Compound; Symmetry; Theory; Shear modulus [GPa]; Young's modulus [GPa]; Poisson ratio; Density [g/cm³]; Hydrostatic bulk modulus [GPa]; Universal anisotropy index
F12PdSb2; P-1; r2SCAN+rVV10; 11.1; 28.7; 0.29; 4.68; 21.0; 2.3